Calculated properties

We ran r²SCAN on ordered Hg₀.₂Cd₀.₈Te (space group #82) and found that its electronic permittivity by r2SCAN is 8.48.

We ran HSE on ordered Rb₁.₅Na₀.₅Te (space group #31) and found that its magnetic moment is 0.0 μB/atom.

We ran r²SCAN on CdGeN2 (space group Pna21) and found that its electronic permittivity by r2SCAN is 6.10.

We ran HSE on In3GaSb4 (space group P-43m) (temperature: 300) and found that its share of the heat-carrying phonons' scattering that is by four-phonon collisions at 300 K by the Boltzmann equation in HSE06 is 17.6 % and its free path beyond which half of the heat is carried at 300 K by the Boltzmann equation in HSE06 is 210.9 nm.